Simulation summary

Compound	System	Functional	Remark	N 1s BE shift vs. pristine crystal [eV]	N 1s initial-state CLS vs. defect-free bulk [eV]	Core-hole screening component of the nitrogen 1s XPS chemical shift vs. the defect-free crystal [eV]
alpha-GaN	pair made of Sc at the Ga position and Li at the Ga position (ScGa–LiGa), charge -2, atom: N with 2 Ga at 1.87 Å, 1 Sc at 1.98 Å and 1 Li at 2.04 Å, 2.0 Å from the defect	r2SCAN ΔSCF	such values missed their lab check	-2.16	-2.22	0.06